Calculated properties

a-InZnO (In:Zn = 1:5), Zn atom (bonded to 4 O; 3.89 Å from the defect) at two interstitial H from a split H2 (charge 0; as one H on metal and a hydroxyl; the metals nearest to either H are Zn at 1.6 Å, Zn at 2.4 Å, Zn at 2.5 Å, In at 2.6 Å and In at 2.7 Å) / DFT-r2SCAN (remark: such values missed their lab check; a learned potential made the glass; includes a lasting rearrangement of the glass; the sign means little, as η is near 1) / ⁶⁷Zn NQCC (C_Q): 12.2 MHz / EFG asymmetry parameter η: 0.91